DFT results

DFT (LDA) gives Au$_4$O$_3$S$_3$ (C2, monoclinic) ((001) in-plane biaxial strain of +1%) a lattice constant a of 10.94 Å, a unit-cell parameter b of 4.541 Å, a c lattice constant of 8.410 Å, a ρ of 9.423 g/cm³, a mean NN distance of 2.106 Å and a shortest bond length from Au to its first coordination sphere of 2.004 Å. PET-OMat-S (machine-learned potential) predicts that ZnCdSe$_2$ (Cm, monoclinic) ((001) in-plane biaxial strain of -1.6%) has an E$_{strain}$ of 3.134 meV per atom and an avg. in-plane stress (+ = tension) of -1.196 GPa.